Calculated properties

Compound & Symmetry & System & Theory & Remark & ¹³⁹La Fermi contact hyperfine coupling [MHz] & b(¹³⁹La) (A∥ = a_iso + 2b) [MHz] \\
\hline
hexagonal La2O3 & P-3m1 & vacancy of O next to a vacancy of O, charge +1, spin 1/2, on the O site with 6 La at a mean 2.73 Å and the O site with 4 La at a mean 2.39 Å, about Cs symmetry, nucleus: La with 6 O at 2.33 to 2.76 Å, 3.75 Å from the atom with the most spin & PBEsol on HSE06 geometries & hardly checked against measurements for such a metal; the orbital term is left out, and may be large; the isotropic part lacks core polarization & -49.8 & -4.48 \\